| compound | space group | theory | total solar absorptance of a smooth, flat surface [%] | visible light transmittance of a film 200 nm thick [%] |
|---|---|---|---|---|
| BaNi₂Sb₂ | I4/mmm | r2SCAN | 48 | 0.0 |